## C + Ti system (two neutral atoms in free space), lowest-lying state found, unrestricted orbitals
scalar-relativistic LDA results
remark: unlike r2SCAN's
difference between the numbers of majority- and minority-spin electrons at 0.125 Å: 2
difference between the numbers of majority- and minority-spin electrons at 0.15 Å: 2
difference between the numbers of majority- and minority-spin electrons at 0.2 Å: 2
difference between the numbers of majority- and minority-spin electrons at 0.25 Å: 2
difference between the numbers of majority- and minority-spin electrons at 0.3 Å: 2
difference between the numbers of majority- and minority-spin electrons at 0.35 Å: 2

## Si2N2O (Cmc21), vacancy of N next to a vacancy of Si, charge 0, spin 1/2, about C1 symmetry, nucleus: O with 2 Si at 1.62 to 1.63 Å, 2.67 Å from the atom with the most spin
hybrid DFT (HSE06) results
¹⁷O A_iso: -5.81 MHz
¹⁷O anisotropic hfi parameter (A∥ − a)/2: -6.38 MHz
¹⁷O quadrupolar coupling constant CQ: -5.17 MHz
quadrupolar asymmetry parameter ηQ: 0.24
spin density integrated over the atom's Voronoi cell: 0.034 electrons
local s-channel spin population (PAW-sphere projection): 0.001 electrons

## H-covered Si(001)-(2×1) with unrebonded SB step edges, apart from the reacting sites, reaction SiHCl3(g) → SiCl3* + H* (dissociative adsorption) at two neighbouring atoms of a step's edge (bare Si and bare Si), periodic surface cell, 4.73 nm²
transition-state theory on r2SCAN+rVV10 results
remark: this method missed its lab check on barriers; a spin crossing wasn't calculated; its electronic state is in doubt
log10 of the reaction rate per free site in s⁻¹ from the gas at 1 Torr and 400 °C: 0.5
log10 of the reaction rate per free site in s⁻¹ from the gas at 1 Torr and 600 °C: 0.8
log10 of the reaction rate per free site in s⁻¹ from the gas at 1 Torr and 800 °C: 1.1
log10 of the reaction rate per free site in s⁻¹ from the gas at 1 Torr and 1000 °C: 1.3
log10(k/s⁻¹) from the adsorbed state at 400 °C: 9.0
log10(k/s⁻¹) from the adsorbed state at 600 °C: 9.8

## decomposition of surface-bound CH3CH(CH3)OH to surface-bound CH3CH(CH3)O and H on Rh(111) with 9.9 coadsorbed CO per nm², cell cross-section 1.01 nm^2
harmonic transition-state theory on optB88-vdW//rev-vdW-DF2 results
remark: the same calculation in rev-vdW-DF2 missed its lab check on clean surfaces' barriers; may be too fast, as any rise to the separated fragments isn't counted
log₁₀ of the forward rate constant kf (s⁻¹) at 200 °C: -1.3
log₁₀ of the forward rate constant kf (s⁻¹) at 300 °C: 1.2
log₁₀ of the forward rate constant kf (s⁻¹) at 400 °C: 2.9
base-10 logarithm of the reaction probability per incident gas molecule at 300 °C, if not blocked by the layer: -9.5